Relaxed structures from a DFT study of Co on Si's site at the Lomer edge dislocation in Si (Fd-3m)

They can include metastable forms and reference structures, such as a clean host or a free molecule. Learned potentials proposed many of the starting structures, and made any amorphous part.

The defect in the dipole's cell (CoSi559, charge +1, net moment 0.1 μB), relaxed in r2SCAN:
560
Lattice="19.118 -19.3038 -1.9265 19.1181 19.3038 1.9234 0 0 15.3992" pbc="T T T"
Si 19.191 -17.247 -0.004
Si 21.208 -15.864 -0.004
Si 17.378 -15.841 -0.004
Si 15.888 -11.679 -0.004
Si 19.622 -11.739 -0.004
Si 23.465 -11.733 -0.003
Si 12.114 -11.562 -0.007
Si 25.447 -10.37 -0.002
Si 14.04 -10.296 -0.004
Si 17.778 -10.316 -0.002
Si 21.547 -10.345 -0.003
Si 8.271 -6.466 0.001
Si 12.111 -6.469 0
Si 15.824 -6.305 -0.001
Si 19.529 -6.192 0
Si 23.398 -6.169 -0.001
Si 27.354 -6.043 -0.001
Si 31.278 -6.043 -0.001
Si 10.192 -5.232 0
Si 6.488 -5.014 0
Si 13.896 -5.018 0
Si 17.58 -4.81 -0.001
Si 21.397 -4.807 0
Si 25.293 -4.747 -0.001
Si 33.335 -4.74 -0.002
Si 29.319 -4.585 0.001
Si 9.004 -1.236 -0.001
Si 11.386 -1.237 0
Si 5.408 -0.759 -0.002
Si 14.984 -0.758 -0.002
Si 1.533 -0.703 -0.002
Si 18.867 -0.692 -0.009
Si 35.892 -0.663 -0.005
Si 22.745 -0.639 -0.038
Si 26.689 -0.597 0.006
Si 31.944 -0.543 -0.005
Si 24.112 2.079 1.84
Si 18.841 -18.589 1.921
Si 17.573 -14.485 1.921
Si 21.39 -14.494 1.921
Si 19.525 -13.106 1.922
Si 23.392 -13.134 1.922
Si 15.819 -12.991 1.922
Si 10.185 -9.015 1.923
Si 14.044 -9.01 1.921
Si 17.78 -8.98 1.924
Si 21.548 -8.954 1.923
Si 25.448 -8.936 1.923
Si 29.313 -8.931 1.923
Si 8.26 -7.74 1.926
Si 12.12 -7.747 1.923
Si 15.89 -7.62 1.923
Si 19.626 -7.558 1.925
Si 23.468 -7.57 1.924
Si 27.377 -7.488 1.924
Si 10.194 -3.986 1.924
Si 6.584 -3.713 1.925
Si 13.804 -3.716 1.924
Si 17.394 -3.448 1.92
Si 21.229 -3.415 1.91
Si 25.174 -3.345 1.922
Si 33.46 -3.34 1.921
Si 29.324 -3.127 1.929
Si 8.507 -2.47 1.923
Si 11.883 -2.47 1.925
Si 4.984 -2.091 1.923
Si 15.405 -2.091 1.923
Si 19.209 -2.038 1.917
Si 23.083 -1.999 1.909
Si 35.562 -2.016 1.92
Si 27.084 -1.921 1.935
Si 31.563 -1.895 1.922
Si 7.937 1.9 1.923
Si 12.451 1.898 1.924
Si 3.934 2.025 1.923
Si 16.456 2.024 1.923
Si 20.318 2.057 1.917
Si 34.51 2.1 1.919
Si 27.612 2.472 1.918
Si 30.988 2.478 1.918
Si 10.194 3.113 1.924
Si 6.04 3.346 1.923
Si 14.348 3.344 1.924
Si 18.3 3.439 1.922
Si 22.133 3.459 1.898
Si 25.692 3.717 1.917
Si 32.911 3.722 1.918
Si 29.298 3.991 1.919
Si 8.256 7.483 1.924
Si 12.132 7.482 1.924
Si 16.038 7.57 1.925
Si 19.876 7.569 1.929
Si 23.605 7.64 1.934
Si 27.363 7.743 1.92
Si 10.194 8.924 1.924
Si 14.058 8.933 1.925
Si 17.952 8.961 1.927
Si 21.715 8.996 1.927
Si 25.452 9.022 1.926
Si 29.301 9.008 1.919
Si 23.678 13.003 1.925
Si 16.109 13.138 1.925
Si 19.973 13.116 1.925
Si 18.107 14.503 1.924
Si 21.923 14.496 1.923
Si 19.194 -17.247 3.846
Si 21.21 -15.864 3.846
Si 17.382 -15.841 3.846
Si 15.89 -11.679 3.848
Si 19.624 -11.738 3.847
Si 23.466 -11.732 3.847
Si 12.12 -11.558 3.848
Si 25.447 -10.37 3.848
Si 14.045 -10.292 3.849
Si 17.78 -10.315 3.85
Si 21.547 -10.344 3.848
Si 8.273 -6.464 3.85
Si 12.111 -6.472 3.849
Si 15.825 -6.304 3.847
Si 19.536 -6.18 3.844
Si 23.397 -6.164 3.847
Si 27.353 -6.039 3.848
Si 10.194 -5.23 3.849
Si 6.489 -5.014 3.849
Si 13.896 -5.019 3.849
Si 17.581 -4.806 3.846
Si 21.406 -4.788 3.842
Si 25.291 -4.742 3.848
Si 33.334 -4.738 3.847
Si 9.003 -1.237 3.848
Si 11.385 -1.238 3.85
Si 5.409 -0.759 3.849
Si 14.979 -0.76 3.848
Si 1.536 -0.704 3.848
Si 18.854 -0.702 3.847
Si 22.729 -0.66 3.841
Si 35.897 -0.663 3.845
Si 26.669 -0.553 3.842
Si 31.955 -0.544 3.846
Si 12.845 0.55 3.85
Si 7.543 0.551 3.848
Si 3.599 0.673 3.848
Si 16.79 0.673 3.849
Si 20.667 0.718 3.845
Si 24.54 0.767 3.819
Si 34.087 0.768 3.845
Si 28.116 1.244 3.846
Si 30.497 1.246 3.846
Si 10.194 4.573 3.849
Si 6.167 4.743 3.848
Si 14.221 4.74 3.85
Si 18.115 4.806 3.848
Si 21.934 4.806 3.839
Si 25.598 5.018 3.845
Si 33.01 5.024 3.844
Si 29.304 5.236 3.845
Si 8.23 6.036 3.849
Si 12.157 6.035 3.849
Si 16.113 6.167 3.85
Si 19.982 6.191 3.847
Si 23.677 6.313 3.848
Si 27.382 6.469 3.846
Si 31.225 6.472 3.845
Si 23.609 11.689 3.849
Si 18.288 15.875 3.847
Si 22.116 15.852 3.848
Si 20.303 17.258 3.846
Si 31.278 -6.043 3.85
Si 29.318 -4.583 3.852
Si 17.954 10.35 3.852
Si 21.719 10.329 3.853
Si 25.453 10.302 3.852
Si 14.059 10.366 3.85
Si 16.036 11.736 3.85
Si 19.873 11.749 3.85
Si 12.133 11.815 3.851
Si 18.841 -18.59 5.771
Si 17.573 -14.486 5.772
Si 21.39 -14.495 5.771
Si 19.525 -13.106 5.772
Si 23.392 -13.135 5.772
Si 15.818 -12.992 5.773
Si 10.186 -9.014 5.776
Si 14.046 -9.008 5.775
Si 17.784 -8.973 5.772
Si 21.549 -8.952 5.772
Si 25.447 -8.934 5.772
Si 29.313 -8.93 5.773
Si 8.26 -7.74 5.773
Si 12.121 -7.746 5.776
Si 15.892 -7.616 5.775
Si 23.468 -7.567 5.773
Si 19.632 -7.547 5.773
Si 27.376 -7.487 5.773
Si 10.194 -3.986 5.774
Si 6.584 -3.713 5.774
Si 13.803 -3.716 5.773
Si 17.39 -3.451 5.773
Si 21.222 -3.423 5.773
Si 25.167 -3.342 5.773
Si 33.46 -3.34 5.772
Si 29.315 -3.115 5.772
Si 8.506 -2.47 5.773
Si 11.882 -2.471 5.775
Si 4.984 -2.091 5.773
Si 15.403 -2.092 5.774
Si 19.204 -2.043 5.774
Si 23.07 -2.01 5.774
Si 35.563 -2.016 5.77
Si 27.061 -1.895 5.773
Si 31.563 -1.894 5.771
Si 7.938 1.899 5.774
Si 12.45 1.898 5.775
Si 3.935 2.025 5.773
Si 16.453 2.023 5.775
Si 20.313 2.054 5.775
Si 24.11 2.094 5.774
Si 34.514 2.1 5.77
Si 27.618 2.475 5.773
Si 30.996 2.478 5.772
Si 10.193 3.113 5.774
Si 6.041 3.346 5.773
Si 14.347 3.344 5.775
Si 18.297 3.438 5.776
Si 22.128 3.459 5.775
Si 25.7 3.723 5.774
Si 32.916 3.724 5.771
Si 29.306 3.992 5.772
Si 8.256 7.482 5.774
Si 12.132 7.481 5.775
Si 16.04 7.568 5.775
Si 19.882 7.557 5.775
Si 23.607 7.624 5.775
Si 27.371 7.743 5.773
Si 10.194 8.924 5.774
Si 14.06 8.931 5.774
Si 17.957 8.954 5.775
Si 21.72 8.988 5.774
Si 25.452 9.013 5.774
Si 29.305 9.01 5.773
Si 23.679 13.004 5.773
Si 16.108 13.14 5.773
Si 19.972 13.118 5.773
Si 18.107 14.505 5.772
Si 21.923 14.497 5.772
Si 19.191 -17.248 7.697
Si 21.208 -15.865 7.696
Si 17.379 -15.842 7.696
Si 15.888 -11.677 7.696
Si 19.622 -11.739 7.696
Si 23.465 -11.732 7.696
Si 12.114 -11.561 7.703
Si 25.446 -10.37 7.697
Si 14.04 -10.295 7.7
Si 17.779 -10.314 7.695
Si 21.547 -10.345 7.696
Si 8.271 -6.465 7.699
Si 12.113 -6.468 7.698
Si 15.827 -6.302 7.699
Si 19.537 -6.179 7.701
Si 23.397 -6.164 7.698
Si 27.353 -6.039 7.697
Si 31.278 -6.042 7.694
Si 10.193 -5.231 7.699
Si 6.488 -5.014 7.698
Si 13.898 -5.016 7.699
Si 17.583 -4.805 7.701
Si 21.406 -4.788 7.704
Si 25.291 -4.741 7.697
Si 33.334 -4.739 7.696
Si 29.318 -4.582 7.693
Si 9.003 -1.237 7.699
Si 11.385 -1.238 7.7
Si 5.409 -0.759 7.699
Si 14.979 -0.76 7.7
Si 1.536 -0.704 7.698
Si 18.853 -0.703 7.702
Si 22.729 -0.66 7.708
Si 35.897 -0.664 7.695
Si 26.669 -0.553 7.704
Si 31.955 -0.544 7.696
Si 12.845 0.55 7.7
Si 7.543 0.55 7.698
Si 3.599 0.673 7.698
Si 16.79 0.673 7.702
Si 20.667 0.718 7.705
Si 24.54 0.767 7.728
Si 34.087 0.768 7.695
Si 28.116 1.244 7.699
Si 30.497 1.246 7.698
Si 10.194 4.573 7.699
Si 6.167 4.743 7.698
Si 14.221 4.74 7.701
Si 18.115 4.806 7.702
Si 21.934 4.805 7.711
Si 25.598 5.018 7.702
Si 33.009 5.023 7.697
Si 29.303 5.235 7.699
Si 8.23 6.035 7.699
Si 12.157 6.034 7.7
Si 16.114 6.167 7.701
Si 19.982 6.191 7.704
Si 23.677 6.313 7.701
Si 27.382 6.469 7.701
Si 31.224 6.471 7.698
Si 21.719 10.329 7.696
Si 25.453 10.302 7.695
Si 14.06 10.365 7.699
Si 17.954 10.351 7.697
Si 16.035 11.736 7.697
Si 19.873 11.749 7.697
Si 23.609 11.69 7.696
Si 12.134 11.813 7.699
Si 18.288 15.874 7.698
Si 22.116 15.852 7.698
Si 20.304 17.258 7.696
Si 18.836 -18.59 9.621
Si 17.568 -14.486 9.621
Si 21.387 -14.495 9.621
Si 19.522 -13.107 9.621
Si 23.39 -13.135 9.621
Si 15.815 -12.99 9.622
Si 10.188 -9.009 9.623
Si 14.046 -9.007 9.622
Si 17.781 -8.979 9.62
Si 21.549 -8.954 9.621
Si 25.448 -8.936 9.621
Si 29.313 -8.93 9.621
Si 8.259 -7.739 9.624
Si 12.122 -7.743 9.623
Si 15.892 -7.618 9.623
Si 19.627 -7.557 9.621
Si 23.469 -7.57 9.621
Si 27.377 -7.488 9.621
Si 10.194 -3.986 9.624
Si 6.583 -3.714 9.624
Si 13.805 -3.715 9.624
Si 17.395 -3.448 9.627
Si 21.229 -3.414 9.637
Si 25.173 -3.344 9.624
Si 33.46 -3.341 9.622
Si 29.325 -3.127 9.616
Si 8.506 -2.47 9.623
Si 11.883 -2.471 9.626
Si 4.984 -2.091 9.623
Si 15.406 -2.09 9.626
Si 19.209 -2.037 9.633
Si 23.083 -1.998 9.64
Si 35.562 -2.016 9.62
Si 27.084 -1.92 9.611
Si 31.563 -1.896 9.621
Si 7.937 1.899 9.623
Si 12.452 1.898 9.626
Si 3.934 2.025 9.623
Si 16.456 2.024 9.628
Si 20.318 2.056 9.633
Si 34.511 2.099 9.621
Si 27.612 2.471 9.627
Si 30.989 2.477 9.626
Si 10.194 3.113 9.624
Si 6.04 3.346 9.623
Si 14.349 3.344 9.626
Si 18.3 3.439 9.63
Si 25.692 3.717 9.63
Si 32.911 3.722 9.623
Si 29.298 3.99 9.625
Si 8.256 7.483 9.623
Si 12.132 7.481 9.624
Si 16.039 7.569 9.625
Si 19.875 7.57 9.621
Si 23.605 7.64 9.615
Si 27.363 7.743 9.626
Si 10.194 8.924 9.624
Si 14.059 8.932 9.624
Si 17.952 8.962 9.621
Si 21.715 8.996 9.621
Si 25.451 9.022 9.621
Si 29.301 9.008 9.626
Si 23.679 13.003 9.622
Si 16.109 13.139 9.622
Si 19.973 13.116 9.623
Si 18.107 14.504 9.622
Si 21.923 14.496 9.622
Si 24.112 2.079 9.709
Si 22.134 3.459 9.652
Si 19.178 -17.246 11.546
Si 21.201 -15.865 11.545
Si 17.36 -15.841 11.545
Si 15.889 -11.677 11.546
Si 19.623 -11.739 11.546
Si 23.465 -11.732 11.546
Si 12.118 -11.556 11.547
Si 25.447 -10.37 11.547
Si 10.187 -10.288 11.549
Si 14.044 -10.292 11.547
Si 17.779 -10.315 11.546
Si 21.547 -10.345 11.546
Si 8.271 -6.465 11.549
Si 12.111 -6.469 11.548
Si 15.824 -6.304 11.547
Si 19.53 -6.191 11.545
Si 23.398 -6.168 11.546
Si 27.354 -6.042 11.546
Si 31.278 -6.043 11.546
Si 10.193 -5.231 11.549
Si 6.488 -5.014 11.549
Si 13.897 -5.018 11.549
Si 17.58 -4.81 11.549
Si 21.397 -4.807 11.547
Si 25.293 -4.747 11.547
Si 33.335 -4.74 11.546
Si 29.319 -4.585 11.544
Si 9.004 -1.237 11.548
Si 5.407 -0.759 11.549
Si 1.533 -0.704 11.548
Si 35.892 -0.663 11.546
Si 26.689 -0.598 11.541
Si 31.944 -0.544 11.548
Si 7.543 0.55 11.548
Si 3.597 0.672 11.547
Si 34.078 0.766 11.544
Si 28.099 1.228 11.549
Si 10.194 4.574 11.549
Si 6.166 4.743 11.548
Si 25.571 5.026 11.547
Si 33.003 5.026 11.546
Si 8.23 6.036 11.549
Si 12.157 6.035 11.55
Si 19.971 6.21 11.548
Si 23.661 6.334 11.54
Si 21.719 10.33 11.548
Si 25.451 10.304 11.547
Si 14.059 10.367 11.548
Si 17.953 10.352 11.547
Si 16.035 11.737 11.547
Si 19.874 11.75 11.547
Si 23.608 11.691 11.547
Si 12.132 11.816 11.547
Si 18.288 15.874 11.548
Si 22.116 15.852 11.548
Si 20.303 17.257 11.546
Si 11.386 -1.237 11.551
Si 14.984 -0.758 11.551
Si 18.867 -0.692 11.559
Si 22.745 -0.638 11.588
Si 12.848 0.549 11.55
Si 16.798 0.673 11.553
Si 20.685 0.728 11.566
Si 30.479 1.245 11.55
Si 14.222 4.742 11.551
Si 18.116 4.812 11.554
Si 21.917 4.835 11.563
Si 29.285 5.231 11.553
Si 16.113 6.168 11.551
Si 27.369 6.47 11.557
Si 31.212 6.465 11.552
Si 24.615 0.735 11.677
Si 18.836 -18.59 13.471
Si 17.568 -14.486 13.47
Si 21.387 -14.495 13.47
Si 19.521 -13.107 13.47
Si 23.39 -13.135 13.471
Si 15.814 -12.991 13.47
Si 10.188 -9.009 13.474
Si 14.046 -9.007 13.472
Si 17.781 -8.979 13.472
Si 21.549 -8.954 13.471
Si 25.448 -8.936 13.472
Si 29.313 -8.931 13.472
Si 8.259 -7.739 13.474
Si 12.122 -7.744 13.474
Si 15.892 -7.618 13.473
Si 19.628 -7.557 13.472
Si 23.469 -7.57 13.472
Si 27.377 -7.488 13.472
Si 10.193 -3.987 13.474
Si 6.583 -3.713 13.474
Si 13.803 -3.716 13.474
Si 17.39 -3.453 13.473
Si 21.214 -3.443 13.473
Si 25.175 -3.352 13.473
Si 33.46 -3.343 13.472
Si 29.324 -3.132 13.472
Si 8.506 -2.47 13.473
Si 11.882 -2.472 13.475
Si 4.983 -2.091 13.473
Si 15.404 -2.093 13.475
Si 19.206 -2.049 13.475
Si 23.06 -2.042 13.474
Si 35.561 -2.018 13.47
Si 27.09 -1.927 13.473
Si 31.562 -1.899 13.472
Si 7.937 1.9 13.473
Si 12.461 1.9 13.474
Si 3.929 2.026 13.472
Si 16.486 2.032 13.475
Si 20.42 2.106 13.475
Co 24.127 2.056 13.474
Si 34.482 2.103 13.469
Si 27.499 2.431 13.472
Si 30.937 2.494 13.471
Si 10.197 3.114 13.474
Si 6.038 3.346 13.472
Si 14.363 3.345 13.475
Si 18.342 3.444 13.476
Si 22.29 3.496 13.474
Si 25.536 3.697 13.472
Si 32.876 3.727 13.47
Si 29.202 3.975 13.472
Si 8.256 7.483 13.473
Si 12.131 7.482 13.474
Si 16.038 7.572 13.474
Si 19.874 7.573 13.474
Si 23.606 7.636 13.474
Si 27.369 7.755 13.473
Si 10.194 8.925 13.473
Si 14.057 8.934 13.474
Si 17.951 8.964 13.474
Si 21.717 8.996 13.474
Si 25.449 9.022 13.473
Si 23.678 13.003 13.473
Si 16.109 13.139 13.473
Si 19.972 13.116 13.473
Si 18.107 14.503 13.472
Si 21.923 14.496 13.472
Si 24.613 0.734 15.271
Si 12.849 0.549 15.399
Si 7.543 0.55 15.398
Si 3.597 0.673 15.397
Si 16.798 0.673 15.397
Si 20.685 0.727 15.384
Si 34.078 0.767 15.395
Si 28.099 1.228 15.396
Si 30.479 1.246 15.393
Si 10.194 4.574 15.398
Si 6.166 4.743 15.397
Si 14.222 4.742 15.399
Si 18.116 4.812 15.397
Si 21.917 4.834 15.387
Si 25.571 5.026 15.4
Si 33.003 5.025 15.394
Si 29.285 5.231 15.39
Si 8.23 6.036 15.398
Si 12.157 6.035 15.398
Si 16.112 6.169 15.399
Si 19.971 6.21 15.401
Si 23.661 6.334 15.408
Si 27.369 6.47 15.388
Si 31.212 6.465 15.389
Si 21.719 10.33 15.4
Si 25.452 10.304 15.399
Si 14.059 10.367 15.399
Si 17.953 10.352 15.4
Si 16.035 11.737 15.399
Si 19.874 11.749 15.399
Si 23.608 11.691 15.398
Si 12.132 11.816 15.399
Si 18.288 15.873 15.398
Si 22.115 15.851 15.398
Si 20.303 17.257 15.396
